compound, case, method, remark, result
"AlN(10-10), with one F on each top Al and one H on each top N, after adsorbing 4.3 HF per nm²", 0.93 nm² surface cell, r²SCAN+rVV10, "a rebuilt layer, which a real surface needn't reach; from a provisional projection", "initial-state average ICOHP of the back bonds to N left unbroken, for surface Al that gains 1 added F neighbors -5.63 eV; avg. ICOHP (Al–N back bonds, intact), after modification, surface Al bound to 1 added F -5.90 eV"
"F-exchanged β-Si₃N₄(0001) (initially 6.0 NH₂ and 6.0 NH per nm², 6.0 NH₂ per nm² replaced by F)", 1.50 nm² surface cell, r²SCAN+rVV10, from a provisional projection, "initial-state average ICOHP of the back bonds to N left unbroken, for surface Si that gains 1 added F neighbors -8.21 eV; avg. ICOHP (Si–N back bonds, intact), after modification, surface Si bound to 1 added F -8.37 eV"